DFT (r2SCAN) predicts that the (11-20) surface of Ca2Cl3Br (P-6m2) (7.1 Å film) has an ionisation energy of 6.58 eV.
WC gives a sheet of Nb3SnS8 a work function Φ of 5.53 eV.